First-principles data

compound, space group, method, result
In3MnTl4S8, R-3m, r²SCAN, states at Fermi level with spin-orbit coupling 0.21 per eV per atom
Sc5HfIn2, Pbam, r²SCAN, states at Fermi level with spin-orbit coupling 0.69 per eV per atom
Ir5Sc4Y, P4/mmm, r²SCAN, states at Fermi level with spin-orbit coupling 0.30 per eV per atom; cohesive energy with spin-orbit coupling 6.24 eV/atom
Hg3AuBr, R-3m, r2SCAN+rVV10, states at Fermi level with spin-orbit coupling 0.17 per eV per atom
Ti3Ni2IrAl3, P-62m, r²SCAN, states at Fermi level with spin-orbit coupling 0.41 per eV per atom; cohesive energy with spin-orbit coupling 5.11 eV/atom
BaTe6, P21/m, r2SCAN+rVV10, states at Fermi level with spin-orbit coupling 0.28 per eV per atom
Ba2RhAuGa, P4/nmm, r²SCAN, states at Fermi level with spin-orbit coupling 0.47 per eV per atom
PtMgCe, P-62m, r²SCAN, states at Fermi level with spin-orbit coupling 1.27 per eV per atom